Calculated properties

We ran hybrid DFT (HSE06) on a (001)-oriented surface of F₆Li₂Sn in P4₂/mnm, No. 136 (18.4-Å-thick slab) and found that its conduction band minimum below the vacuum level is 2.62 eV.
When a 2D sheet of Cl₃MoN in P1̄, No. 2 (1 layer thick) is calculated with DFT (r2SCAN), the conduction band minimum below the vacuum level is 6.05 eV.
When a 2D sheet of GaSbTe₃ in P2₁/m, No. 11 (2 layers thick) is calculated with rVV10, the conduction band minimum below the vacuum level is 4.83 eV.
We ran HISS on a (112̄0)-oriented surface of ordered Mg₀.₂₅Cd₀.₂₅Zn₀.₅Te in P3m1, No. 156 (11.0-Å-thick slab) and found that its conduction band minimum below the vacuum level is 3.18 eV.